Q: What does r2SCAN meta-GGA give for the Co2Rh7 (0001) surface (P-31m, no. 162) (12.8 Å thick layer) (remark: not the ground state)?
A: The magnetic moment per atom is 0.92 μB/atom.

Task: estimate the HSE06 hybrid DFT result for substitutional Si on the As site (site 1 of 4) in Ni4Hf3As4 (P1, no. 1) (substituted fraction x = 1/12).
Answer: substitution energy 0.66 eV

Q: What does optB88-vdW give for neutral antisite Ge on the Sc sublattice (next to 3 As and 3 Te) in Sc6GeAs2Te3 (P-1, no. 2) (36 atoms/cell)?
A: The near-Fermi-level density of states (DOS, window half-width ≈ 0.4 eV) is 0.379 states/eV per atom.

Q: What does DFT (PBEsol) give for substitutional Pb on the Ge site (site 2 of 2) in Y2Ge (P31m, no. 157) (substituted fraction x = 1/9)?
A: The near-Fermi-level density of states (DOS, window half-width ≈ 0.4 eV) is 1.250 states/eV per atom.

In the lab, Cu2SiS3 (hexagonal (wurtzite), P63mc) shows a density of 3.81 g/cm³ (experimental, not X-ray).
Task: estimate the HSE06 hybrid DFT result for Cu2SiS3 (Fdd2, no. 43).
Answer: unit cell dimension a 7.442 Å, b-axis length 22.45 Å, lattice parameter c 10.24 Å, density ρ 3.901 g/cm^3, mean NN distance 2.178 Å and minimum distance between any two atoms 2.082 Å

Task: estimate the HSE06 hybrid DFT result for the Au6Ba2Ge3 (10-10) surface (P-62m, no. 189) (6.8 Å thick layer).
Answer: calculated band gap Eg 0.00 eV

Task: estimate the r2SCAN meta-GGA result for substitutional P on the Se site (next to 4 Hg) in ZnHg2Se3 (P3m1, no. 156) (substituted fraction x = 1/12).
Answer: unit cell dimension a 4.199 Å, lattice parameter c 10.49 Å, mean dopant–neighbour distance over the 4 closest atoms 2.445 Å and relative variation of the volume per atom -1.780 %

Task: estimate the HISS result for a free-standing 2D crystal of RhSbS3 (P21/m, no. 11) (1 ML).
Answer: VBM depth below vacuum 5.85 eV

Q: What does DFT (PBEsol) give for a neutral Se vacancy (5-fold site) in CaLa2Se4 (P2/m) (28-atom cell, from the pure elements)?
A: The E_form is 4.38 eV.

Task: estimate the r2SCAN meta-GGA result for a neutral missing Y atom in Ga4Pt3MnY2 (P-4m2, no. 115) (30 atoms/cell).
Answer: near-Fermi-level density of states (DOS, window half-width ≈ 0.4 eV) 0.523 states/eV per atom, spin polarization near EF -6.50 %, net spin magnetisation per cell 9.598 μB and maximum site-projected spin moment 3.631 μB

Q: What does HSE06 hybrid DFT give for a neutral H interstitial defect in In4Mg4Ba5 (P-1, no. 2) (relative to the pure elements, supercell of 26 atoms) (remark: doubtful: it includes the strain energy of another functional's geometry)?
A: The E_form is -0.70 eV.

Task: estimate the r2SCAN meta-GGA result for substitutional K on the Y site in ThSi2-type yttrium disilicide (I41/amd, no. 141) (10% K doping).
Answer: near-Fermi-level density of states (DOS, window half-width ≈ 0.4 eV) 0.426 states/eV per atom